| Formula | Space group | Case | Functional | Result | experimental value |
|---|---|---|---|---|---|
| Ti4NbN5 | C2/m | +1.5% biaxial strain in the (100) plane | PET-OMAD-S (machine-learned potential) | cell volume per atom 10 A^3/atom | - |
| PdSe4Zr | P2/m | +2.4% [001] uniaxial strain, lateral dimensions fixed | DFT (LDA) | D(E) averaged from about 0.2 eV below to about 0.2 eV above E_F 0.304 states/eV per atom; strain energy E_s 3.165 meV atom⁻¹; uniaxial stress (tension positive) 1.864 GPa | - |
| COZr2 | R-3m | - | MACE-MPA-0 (machine-learned potential) | bulk modulus B_0 224 GPa | - |
| MoNbO5 | Amm2 | at 2 GPa | CHGNet 0.3.0 (machine-learned potential) | cell volume per atom 14 A^3/atom | - |
| BaLaC12 | P4/mmm | - | DFT (LDA) | D(E) averaged from about 0.4 eV below to about 0.4 eV above E_F 0.692 states/eV per atom | - |
| Br2Sn | P4_2/mnm | - | DFT (r2SCAN) | computed band-gap energy 1.8 eV | Br2Sn (Pnma): band gap = 3.4 eV |
| Ge2N4Si | R3m | - | GLLB-SC | effective mass of electrons 0.38 m₀ | - |
| La2Sb | I4/mmm | cell parameters taken from Ca2Sb | LDA (VWN) | D(E) averaged from about 0.2 eV below to about 0.2 eV above E_F 1.387 states/eV per atom | - |
| Al3As2Sb | P3m1 | -4.5% biaxial strain in the (11-20) plane | DFT (PBE) | cell volume per atom 24 A^3/atom | - |
| CdMgSSe | R3m | - | WC | effective mass of electrons 0.15 m₀ | - |
| GdN3Y2 | P-3m1 | - | DFT (LDA) | largest local spin magnetic moment μ_spin 7.080 μ_B | - |
| H3Mg3Sb | Pm-3m | - | DFT (PBEsol) | lowest zone-center optical phonon frequency (negative if imaginary) -408.9 1/cm; direction-averaged optical dielectric constant 7.052; directionally averaged long-wavelength refractive index 2.655; signed birefringence (n_ε − n_ω) 0.000 | - |